Calculated properties

At the HSE06 ΔSCF on r²SCAN+rVV10 geometries level, a C atom (in C6H16N, which has no bond to the surface; bonded to 2 H, N and C; one of 3 alike) of reacted NEt3 (turned into C6H16N (with H from the slab, with no bond to the surface)) on a-SiO2 (4.1 OH/nm²) (surface coverage 0.69 nm⁻²) (remark: not checked against measurements; one small patch, and a learned potential made the glass; the surface is metastable, as it has a lower form; other products may be lower) shows a core-level C 1s binding-energy shift (relative to C bonded to 2 H, N and C in gaseous NEt3) of 0.78 eV. According to PBEsol ΔSCF on r²SCAN+rVV10 geometries, a C atom (bonded to O and 2 C; one of 2 alike) of intact adsorbed acetylacetone (enol) on am-Al2O3 with a surface F concentration of 7.2 at./nm² (surface coverage 0.90 nm⁻²) (remark: not checked against measurements; one small patch, and a learned potential made the glass; the surface is metastable, as it has a lower form; less sure, as electrons probably drifted into a level that the hole pulls down) has a core-level C 1s binding-energy shift (relative to C bonded to O and 2 C in gaseous Hacac, 1.25, 1.43 and 1.50 Å from its heavy neighbours) of 0.97 eV. At the r²SCAN ΔSCF on r²SCAN+rVV10 geometries level, a C atom (bonded to O and Mo, and to O of the surface) of intact adsorbed Mo(CO)6 on Ir(111), with a quarter layer of O in fcc hollows (2×2) (coverage 0.98 per nm²) (remark: not checked against measurements; partly dissociated, with a bond stretched by over 18%; at best metastable, as a reacted form is lower; a bond of the surface opens) shows a core-level C 1s binding-energy shift (relative to C bonded to O and Mo in gaseous hexacarbonylmolybdenum, after adding the adsorbate-free surface's work function) of -0.84 eV, an initial-state part of the C 1s shift (relative to C bonded to O and Mo in gaseous hexacarbonylmolybdenum, after adding the adsorbate-free surface's work function) of 1.97 eV and a final-state (screening) part of the C 1s shift (relative to C bonded to O and Mo in gaseous hexacarbonylmolybdenum, after adding the adsorbate-free surface's work function) of -2.81 eV. According to RPBE ΔSCF on r²SCAN+rVV10 geometries, a C atom (bonded to H and 2 N; C-N 1.33 Å) of intact adsorbed 1,2,4-triazole on Mo(110) slab with a p(2×1) array of O adatoms in threefold-coordinated hollows (½ monolayer) (surface coverage 0.89 nm⁻²) (remark: not checked against measurements) has a core-level C 1s binding-energy shift (relative to C bonded to H and 2 N in gaseous triazole, 1.32 and 1.34 Å from its heavy neighbours, after adding the adsorbate-free surface's work function) of -1.58 eV. At the PBEsol ΔSCF on r²SCAN geometries level, C on N's site next to a vacancy of N in β-Si3N4 in P63/m (charge 0, on the N site with 3 Si at 1.73 Å and the N site with 3 Si at 1.73 to 1.74 Å, atom: C with 3 Si at 1.68 to 1.77 Å, part of the defect) (remark: such values missed their lab check) shows a core-level C 1s binding-energy shift (relative to C on Si's site at charge 0) of -7.21 eV. According to RPBE ΔSCF on r²SCAN+rVV10 geometries, a C atom (bonded to 3 H and O; one of 4 alike) of intact adsorbed Ti(OMe)4 on bare NiAl(110) (coverage 1.08 per nm²) (remark: not checked against measurements) has a core-level C 1s binding-energy shift (relative to C bonded to 3 H and O in gaseous Ti(OMe)4, after adding the adsorbate-free surface's work function) of -0.88 eV. At the r²SCAN ΔSCF on r²SCAN+rVV10 geometries level, a C atom (in C8H10O2Ru; bonded to 3 H and C; one of 2 alike) of the adsorbed product of the step Ru(dmbd)(CO)3 → Ru(dmbd)(CO)2* + CO* (dmbd = 2,3-dimethylbutadiene) on 0.25 ML O(hcp)/Ru(0001)-(2×2) (surface coverage 0.99 nm⁻²) (remark: not checked against measurements; the product may have lower forms) shows a core-level C 1s binding-energy shift (relative to C bonded to 3 H and C in gaseous Ru(dmbd)(CO)3, after adding the adsorbate-free surface's work function) of -1.32 eV, an initial-state part of the C 1s shift (relative to C bonded to 3 H and C in gaseous Ru(dmbd)(CO)3, after adding the adsorbate-free surface's work function) of 0.31 eV and a final-state (screening) part of the C 1s shift (relative to C bonded to 3 H and C in gaseous Ru(dmbd)(CO)3, after adding the adsorbate-free surface's work function) of -1.63 eV. At the PBEsol ΔSCF on r²SCAN+rVV10 geometries level, a C atom (bonded to H and 2 C, and to 2 Ru of the surface; one of 2 alike) of intact adsorbed MgCp2 on clean (110) surface of RuAl (surface coverage 1.00 nm⁻²) (remark: not checked against measurements; partly dissociated, with a bond stretched by over 18%; at best metastable, as a reacted form is lower) shows a core-level C 1s binding-energy shift (relative to C bonded to H, 2 C and Mg in gaseous MgCp2, after adding the adsorbate-free surface's work function) of -0.52 eV.